DFT results

V_O near the HfO2/GaN(0001) interface, depth 1.9 Å in a-HfO2 from interface 2 with the N face (000-1) of GaN, site with 2 Hf neighbours, EF = EV(GaN), referenced to isolated O2 molecules by DFT (r2SCAN) (remark: one site in one model; not checked against measurements) -> ΔHf (q = +1) 3.38 eV, ΔHf (q = 0) 6.17 eV, ΔHf (q = -1) 8.98 eV, ΔHf (q = -2) 12.24 eV
hydroxylated wurtzite ZnO(0001), with 5.6 bridging OH per nm², ordered monolayer of the aminosilane C16H37NSi (O-H* + R-SiMe2(NMe2) → O-SiMe2R* + HNMe2, R = dodecyl), 2.77 molecules per square nanometre, with 1 in the computational cell by rev-vdW-DF2 (remark: the polar slab has an unscreened field) -> total number of gauche linkages in the tails 0 per cell, average number of bonds to the surface 1 per molecule, d(Si_mol–O_surf) 1.65 Å
aqueous [TiCl2(OH)(H2O)3], octahedral, doublet by ωB97M-V/SMD//B3LYP-D4 with no outer waters -> IAO charge on Ti 1.22 e, IAO atomic charge averaged over the Cl ligands -0.65 e, mean IAO partial charge on the H₂O ligands 0.16 e, IAO partial charge of the OH ligand -0.41 e, q_IAO(most positive H) 0.435 e, Nα − Nβ on Ti 0.98
aqueous-phase ligand exchange [Pt(C2O4)(H2O)2] + C2O4²⁻ → [Pt(C2O4)2]²⁻ + 2 H2O, ligand, in any protonation state: oxalate by PBE0-D3(BJ)/SMD//B3LYP-D4 with no outer waters (remark: the same calculation in ωB97M-V/SMD missed its lab check; the method's mean absolute error on like measurements is 10.0 log units) -> binding constant expressed as log10 K at 25 °C 18.9
reaction Ti(C2H5)CpCl2* → TiCpCl2* + C2H5* on Al-terminated Al3Ti(110) by harmonic transition-state theory on RPBE//rev-vdW-DF2 (remark: no saddle was found on the path) -> lg(k_rev/s⁻¹) at 300 °C, site-normalised, unit coverages 1.4
CdS:Ga (wurtzite, P6₃mc) with Ga replacing 2.78% of the Cd atoms (5.5×10²⁰ cm⁻³), periodically arranged neutral impurities, cell dimensions from r2SCAN+rVV10 for the undoped crystal, no spin-orbit interaction by TASK on r2SCAN geometries (remark: not checked against measurements) -> Fermi energy referenced to the CBM (RBA, dopant-free host, same electron density) 0.822 eV, electronic density of states at EF from the undoped band structure, rigidly filled with the same number of conduction electrons 1.3e+21 per eV per cm³
inward diffusion of O at the Si-terminated TaSi2(10-12) surface, the most weakly bound atom of an adsorbed layer of 9.8 O atoms/nm² (10 per cell), with the others left on the surface, from its most stable site up to 2.15 Å deep to that 2.15 to 4.3 Å deep by BEEF-vdW on rescaled rev-vdW-DF2 geometries (remark: not checked against measurements; the saddle leads to a state with a displaced host atom) -> zero-point-exclusive overall barrier height 3.99 eV
molybdenite (MoS2) [No. 194], O-on-S substitution neighboring a P-on-S substitution, 2H polytype, at the measured lattice, charge -1, C3v symmetry, local vibrational mode: the 3rd highest of 3, mostly of atoms other than the defect's O and P, in a phonon gap by DFT (PBEsol) (remark: its lab check passed, but had no case like this) -> harmonic frequency ω 242 1/cm